DFT results

1. low-density amorphous structure of InGaZnO4 at 5.53 grams per cubic centimetre, O atom (bonded to 1 In and 2 Ga; 3.75 Å from the defect) at an O vacancy (charge +2; the missing O was bonded to 2 In, 1 Ga and 1 Zn; nearest metals Ga at 2.0 Å, Zn at 2.0 Å, In at 2.2 Å, In at 2.7 Å and In at 2.8 Å): HSE06 on r²SCAN geometries (remark: such values missed their lab check; a learned potential made the glass) quadrupole coupling C_Q of ¹⁷O 4.74 MHz